First-principles data

Q: What does r²SCAN give for Mo1 Rh6 Zn1 (#123)?
A: The Vzz(Mo) is -0.20 ×10²¹ V/m², the electric field gradient asymmetry η at the molybdenum nucleus is 0.00, the Mo quadrupolar coupling magnitude is 0.108 MHz, the max. NQR freq. (Mo) is 0.033 MHz, the Vzz(Zn) is 1.40 ×10²¹ V/m² and the electric field gradient asymmetry η at the zinc nucleus is 0.00.

Q: What does r2SCAN+rVV10 give for Cs2ReCl5F (I4mm)?
A: The Vzz(Cs) is 3.54 ×10²¹ V/m², the electric field gradient asymmetry η at the cesium nucleus is 0.02, the Cs quadrupolar coupling magnitude is 0.294 MHz, the max. NQR freq. (Cs) is 0.063 MHz, the Vzz(Re) is -8.68 ×10²¹ V/m² and the electric field gradient asymmetry η at the rhenium nucleus is 0.00.

Q: What does r2SCAN+U give for trirutile-type LiFe2F6?
A: The Vzz(Li) is -0.067 ×10²¹ V/m², the electric field gradient asymmetry η at the lithium nucleus is 0.43, the Li quadrupolar coupling magnitude is 0.065 MHz, the max. NQR freq. (Li) is 0.033 MHz, the Vzz(Fe) is 8.11 ×10²¹ V/m² and the electric field gradient asymmetry η at the iron nucleus is 0.46.

Task: estimate the r2SCAN+rVV10 result for Pb7 Sn1 Te8 (#225).
Answer: Vzz(Sn) 0.00 ×10²¹ V/m²

Task: estimate the r²SCAN result for Eu1 H1 O12 P4 (#2).
Answer: Vzz(H) 2.96 ×10²¹ V/m², electric field gradient asymmetry η at the hydrogen nucleus 0.11, H quadrupolar coupling magnitude 0.205 MHz and max. NQR freq. (H) 0.159 MHz

Task: estimate the r²SCAN result for Cu1 Dy1 Sn1 (#194).
Answer: Vzz(Cu) 4.03 ×10²¹ V/m², electric field gradient asymmetry η at the copper nucleus 0.00, Cu quadrupolar coupling magnitude 21.4 MHz, max. NQR freq. (Cu) 10.7 MHz, Vzz(Sn) 3.23 ×10²¹ V/m² and electric field gradient asymmetry η at the tin nucleus 0.00

Task: estimate the r²SCAN result for Au1 Ba1 Ge1 Sn2 (#107).
Answer: Vzz(Ge) -5.06 ×10²¹ V/m², electric field gradient asymmetry η at the germanium nucleus 0.00, Ge quadrupolar coupling magnitude 24.0 MHz and max. NQR freq. (Ge) 4.00 MHz

Q: What does r²SCAN give for Ga4 La3 Ru2 (#12)?
A: The Vzz(Ru) is -5.65 ×10²¹ V/m², the electric field gradient asymmetry η at the ruthenium nucleus is 0.57, the Ru quadrupolar coupling magnitude is 62.8 MHz and the max. NQR freq. (Ru) is 17.8 MHz.

Task: estimate the r2SCAN+rVV10 result for O1 Rb2 S3 U1 (#71).
Answer: Vzz(Rb) -2.10 ×10²¹ V/m², electric field gradient asymmetry η at the rubidium nucleus 0.49, Rb quadrupolar coupling magnitude 6.78 MHz, max. NQR freq. (Rb) 3.52 MHz, Vzz(U) -28.3 ×10²¹ V/m² and electric field gradient asymmetry η at the uranium nucleus 0.88

Task: estimate the r2SCAN+rVV10 result for C11H14N2OS (P-1).
Answer: Vzz(O) -15.3 ×10²¹ V/m², electric field gradient asymmetry η at the oxygen nucleus 0.09, O quadrupolar coupling magnitude 9.49 MHz, max. NQR freq. (O) 2.84 MHz, Vzz(S) 20.5 ×10²¹ V/m² and electric field gradient asymmetry η at the sulfur nucleus 0.66

Q: What does r2SCAN+U give for CuCdF4 (I4/mcm)?
A: The Vzz(Cu) is -17.1 ×10²¹ V/m², the electric field gradient asymmetry η at the copper nucleus is 0.05, the Cu quadrupolar coupling magnitude is 90.8 MHz, the max. NQR freq. (Cu) is 45.4 MHz, the Vzz(Cd) is 2.45 ×10²¹ V/m² and the electric field gradient asymmetry η at the cadmium nucleus is 0.00.

Q: What does r²SCAN give for Mg2 Rh4 Sn1 Y1 (#166)?
A: The Vzz(Sn) is -3.58 ×10²¹ V/m² and the electric field gradient asymmetry η at the tin nucleus is 0.00.